## SiH3 on acac-precovered Ru(0001) (1.9 acac/nm²), 1.59 nm² cell, acac: acetylacetonate
r2SCAN+rVV10//rev-vdW-DF2 results
remark: the same calculation in rev-vdW-DF2 missed its lab check on clean surfaces; a bond is so stretched that an adsorbate may be little more than its pieces; the clean surface's cell may differ in width
ΔΔE_ads vs. clean surface (positive = weaker binding): 0.24 eV

## adsorbed NH2NH on Mo(110) (cyclopentadienyl precoverage 2.3 nm⁻²), simulation cell of 1.75 nm² in the surface plane
RPBE//rev-vdW-DF2 results
remark: the same calculation in rev-vdW-DF2 missed its lab check on clean surfaces; the clean surface's cell may differ in width
ΔΔE_ads vs. clean surface (positive = weaker binding): 0.56 eV